Calculated properties

InZnY2(110) surface (P4/mmm), 12.7 Å thick / r²SCAN+SOC / surface energy: 1.10 J/m²